CdS (F-43m), coherent twin boundary on (111), a rotation twin by LDA on r2SCAN geometries (remark: not checked against measurements) => fault energy per unit area -2.3 mJ/m²
clean Ru(0001), RuO4 adsorbed on a full inhibitor layer of hexanethiol (bound by HexSH → C6H13S* + ½ H2; 5.7 per nm²), less one molecule per cell,, lateral cell area: 1.57 nm² by r2SCAN+rVV10 (remark: not checked against measurements) => molecular ΔE_ads (negative for binding) -4.23 eV
BiPtSe (P213), relaxed using the r2SCAN functional by LAK => specific Sharvin conductance, (001) plane 0.357 ×10¹⁵ S/m², specific Sharvin conductance, (110) plane 0.332 ×10¹⁵ S/m², specific Sharvin conductance, (111) plane 0.341 ×10¹⁵ S/m²
Sn on Ge's site in free-standing monolayer GeS (puckered) by r2SCAN+rVV10 (remark: not checked against measurements) => formation energy when neutral (from α-Sn and diamond-structure Ge) -0.39 eV